Simulation summary

r²SCAN run on tetragonal Ba2Cu2CoO2S2 (101) surface [I4/mmm, no. 139], S-terminated, with Cu beneath, from the bulk band edges finished: electron affinity = 2.48 eV
DD-RSH-CAM run on V2O5 [Cmcm], O vacancy (remark: further charges may be stable; From another starting structure this defect rearranged the whole cell, so a lower form exists, its energies are upper limits, and its levels may be wrong) finished: transition level above valence band (+2/+1) = 3.09 eV, transition level below conduction band (+2/+1) = 2.28 eV, transition level above valence band (+1/0) = 5.06 eV, transition level below conduction band (+1/0) = 0.30 eV
r²SCAN run on ZrFe4Al8 [I4/mmm], (110) surface, ending in half a plane of Fe over 2 Al finished: outer atoms move out from slab middle (Fe) = -0.15 Å
HSE06 run on trigonal K3Na(SO4)2 (0001) surface [P-3m1, no. 164], terminated by a half-occupied layer of K, with O beneath, from the bulk band edges finished: electron affinity = -0.17 eV
r²SCAN run on hexagonal YbAuIn (11-21) surface [P-62m, no. 189], terminated by 2 Au, with 2 Yb beneath finished: work function = 3.45 eV
r²SCAN run on monoclinic InF2 (11-1) surface [C2/c, no. 15], F-terminated, with a half-occupied layer of In and F beneath, from the bulk band edges finished: ionization potential = 5.57 eV
r2SCAN+rVV10 with HSE06 band edges run on tetragonal Zn3BeTe4 [I-42m, no. 121], zinc vacancy (V_Zn), 2a position (0, 0, 0), optimal growth conditions for forming this defect finished: formation energy with Fermi level at valence band top (charge +2) = 2.30 eV, formation energy with Fermi level at valence band top (charge 0) = 1.95 eV, formation energy with Fermi level at valence band top (charge -1) = 2.13 eV, formation energy with Fermi level at valence band top (charge -2) = 2.64 eV
HSE06 run on monoclinic NbS4 (11-1) surface [C2/c, no. 15], terminated by 3 S, with S beneath, from the bulk band edges finished: electron affinity = 3.53 eV
HSE06 run on monoclinic La4N2Se3 (110) surface [C2/c, no. 15], Se-terminated, with La beneath, from the bulk band edges finished: electron affinity = 2.97 eV
r²SCAN run on B2 RuAl [Pm-3m], dilute Ti solute (remark: it replaces Al) finished: heat of solution at saturation = -0.04 eV, change of volume = 2.4 Å³ per solute atom, strongest binding with a neighbouring vacancy = -0.16 eV
r²SCAN run on tetragonal HoCo2Ge2 (103) surface [I4/mmm, no. 139], Co-terminated, with Ge beneath (remark: 4f moments left out) finished: moment within spheres of topmost atoms (Co) = 1.72 μB
r2SCAN with HSE06 band edges run on Lu(SeO3)F [P21/m], N on O's site, site 2e at 0.08 0.25 0.47 finished: zero phonon line (electron capture at charge 0) = 3.04 eV, relaxation energy (electron capture at charge 0) = 0.89 eV, mean phonon energy (electron capture at charge 0) = 62 meV, lower bound on the Huang Rhys factor (electron capture at charge 0) = 14.3, classical barrier to nonradiative capture (electron capture at charge 0) = 1.31 eV, emission peak if radiative (electron capture at charge 0) = 2.16 eV
r2SCAN with HSE06 band edges run on monoclinic Nb2P4O15 [P2_1, no. 4], oxygen-site carbon (C_O), 2a position (0.48, 0.77, 0.72), optimal growth conditions for forming this defect (remark: further charges may be stable) finished: formation energy with Fermi level at valence band top (charge +2) = -2.87 eV, formation energy with Fermi level at valence band top (charge +1) = -0.52 eV, formation energy with Fermi level at valence band top (charge 0) = 3.06 eV
r2SCAN+U+rVV10 run on monoclinic MoSCl3 [C2/c, no. 15] finished: energy above hull = 147 meV/atom, density = 3.25 g/cm³
r²SCAN run on tetragonal ErFe4Al8 (110) surface [I4/mmm, no. 139], terminated by 2 Al, with 2 Al and ErFe2 beneath finished: work function = 4.51 eV
r2SCAN+rVV10 run on Rb2PdSe2 [Immm], (011) surface, ending in Rb over Se, from the bulk band edges finished: electron affinity = 2.19 eV